Calculated properties

| Crystal | Space group | Case | Theory | Result |
|---|---|---|---|---|
| ZrTi4Fe5 | P4/mmm | - | r2SCAN | formation energy -0.16 eV per atom |
| YGe2NbO6 | Amm2 | (010) surface, 9.3 Å film | r2SCAN | calculated band gap 3.24 eV |
| BaY2Ag3 | P4/mmm | (110) surface, 7.9 Å film | r2SCAN | work function 2.81 eV |
| ZrIn3 | I4/mmm | (100) surface, 6.3 Å film | LDA | work function 4.36 eV |